Computed values

## purple plague (gold dialuminide)
HSE results
remark: not checked against measurements
ballistic conductance per unit area across the (001) plane: 0.738 ×10¹⁵ S/m²
ballistic conductance per unit area across the (110) plane: 0.718 ×10¹⁵ S/m²
ballistic conductance per unit area across the (111) plane: 0.761 ×10¹⁵ S/m²
mean ballistic G/A, averaged over all planes: 0.740 ×10¹⁵ S/m²

## C49 hafnium disilicide [Cmcm]
GGA-PBEsol results
remark: not checked against measurements
ballistic conductance per unit area across the (001) plane: 0.401 ×10¹⁵ S/m²
ballistic conductance per unit area across the (100) plane: 0.347 ×10¹⁵ S/m²
ballistic conductance per unit area across the (010) plane: 0.225 ×10¹⁵ S/m²
ballistic conductance per unit area across the (110) plane: 0.342 ×10¹⁵ S/m²
ballistic conductance per unit area across the (101) plane: 0.372 ×10¹⁵ S/m²
ballistic conductance per unit area across the (011) plane: 0.393 ×10¹⁵ S/m²

## MgNi3B2 [P6422], relaxed using the r2SCAN functional
r²SCAN results
ballistic conductance per unit area across the (0001) plane: 0.225 ×10¹⁵ S/m²
ballistic conductance per unit area across the (10-10) plane: 0.143 ×10¹⁵ S/m²
ballistic conductance per unit area across the (11-20) plane: 0.145 ×10¹⁵ S/m²
ballistic conductance per unit area across the (10-11) plane: 0.171 ×10¹⁵ S/m²

## LaPdCd2 [Cmcm], r²SCAN geometry, a < c < b setting
GGA-PBEsol results
ballistic conductance per unit area across the (111) plane: 0.410 ×10¹⁵ S/m²

## CaRu2Ge2 [I4/mmm], relaxed using the r2SCAN functional
LAK results
ballistic conductance per unit area across the (001) plane: 0.189 ×10¹⁵ S/m²
ballistic conductance per unit area across the (100) plane: 0.350 ×10¹⁵ S/m²
ballistic conductance per unit area across the (110) plane: 0.340 ×10¹⁵ S/m²
ballistic conductance per unit area across the (101) plane: 0.341 ×10¹⁵ S/m²
ballistic conductance per unit area across the (111) plane: 0.337 ×10¹⁵ S/m²

## tetrapalladium sulfide [P-421c], relaxed using the r2SCAN functional
GGA-PBEsol results
ballistic conductance per unit area across the (001) plane: 0.246 ×10¹⁵ S/m²
ballistic conductance per unit area across the (100) plane: 0.375 ×10¹⁵ S/m²
ballistic conductance per unit area across the (110) plane: 0.393 ×10¹⁵ S/m²
ballistic conductance per unit area across the (101) plane: 0.345 ×10¹⁵ S/m²
ballistic conductance per unit area across the (111) plane: 0.365 ×10¹⁵ S/m²

## Sr3In11 [Immm], structure optimized with r2SCAN, axes chosen so that c > b > a
GGA-PBEsol results
ballistic conductance per unit area across the (111) plane: 0.372 ×10¹⁵ S/m²

## Lu3Ni2Ge3 [Cmcm], structure optimized with r2SCAN, axes chosen so that c > b > a
r²SCAN results
ballistic conductance per unit area across the (111) plane: 0.301 ×10¹⁵ S/m²

## Pd5GaAs [P4/mmm], relaxed using the r2SCAN functional
HSE results
ballistic conductance per unit area across the (001) plane: 0.212 ×10¹⁵ S/m²
ballistic conductance per unit area across the (100) plane: 0.182 ×10¹⁵ S/m²
ballistic conductance per unit area across the (110) plane: 0.190 ×10¹⁵ S/m²
ballistic conductance per unit area across the (101) plane: 0.190 ×10¹⁵ S/m²
ballistic conductance per unit area across the (111) plane: 0.187 ×10¹⁵ S/m²

## Sr3Ir4Sn4 [I-43m], r2SCAN structure
GGA-PBEsol results
ballistic conductance per unit area across the (001) plane: 0.260 ×10¹⁵ S/m²
ballistic conductance per unit area across the (110) plane: 0.256 ×10¹⁵ S/m²
ballistic conductance per unit area across the (111) plane: 0.248 ×10¹⁵ S/m²

## epsilon-Au3In, r²SCAN geometry, a < c < b setting
LAK results
ballistic conductance per unit area across the (001) plane: 0.736 ×10¹⁵ S/m²
ballistic conductance per unit area across the (100) plane: 0.831 ×10¹⁵ S/m²
ballistic conductance per unit area across the (010) plane: 0.817 ×10¹⁵ S/m²
ballistic conductance per unit area across the (110) plane: 0.842 ×10¹⁵ S/m²
ballistic conductance per unit area across the (101) plane: 0.812 ×10¹⁵ S/m²
ballistic conductance per unit area across the (011) plane: 0.783 ×10¹⁵ S/m²

## Al6Re [Cmcm], relaxed using the r2SCAN functional, b the shortest axis and c the longest
HSE results
ballistic conductance per unit area across the (001) plane: 0.315 ×10¹⁵ S/m²
ballistic conductance per unit area across the (100) plane: 0.175 ×10¹⁵ S/m²
ballistic conductance per unit area across the (010) plane: 0.273 ×10¹⁵ S/m²
ballistic conductance per unit area across the (110) plane: 0.227 ×10¹⁵ S/m²
ballistic conductance per unit area across the (101) plane: 0.235 ×10¹⁵ S/m²
ballistic conductance per unit area across the (011) plane: 0.274 ×10¹⁵ S/m²